DFT results

Crystal	System	Theory	Remark	Result
gas-phase oxidative addition of SiHCl₃ to Rh(CH₂CHCH₂)(CO)₂ to form RhH(CH₂CHCH₂)(SiCl₃)(CO)₂	-	ωB97X-D3(BJ)	a species has a lower, rearranged form	Si-H distance (broken bond, in the product) 2.34 Å; Si-H Mayer bond order (broken bond, in the product) 0.11; Rh-Si distance (new bond in the product) 2.29 Å; Rh-Si Mayer bond order (new bond in the product) 0.89; Rh-H distance (new bond in the product) 1.57 Å; Rh-H Mayer bond order (new bond in the product) 0.79
second transition state in the aqueous oxidation of the Si-H bond of SiH(NH2)2-H (a cluster model of hydrogen-rich nitride or polysilazane) by peracetic acid	3 further explicit waters, etchant at 1 mol/L, multistep oxidation; at this point: H-O forms, Si-H breaks and O-O breaks	B3LYP-D4/C-PCM	-	Si-H distance (bond to the leaving group) 1.589 Å; magnitude of the imaginary frequency 628 cm-1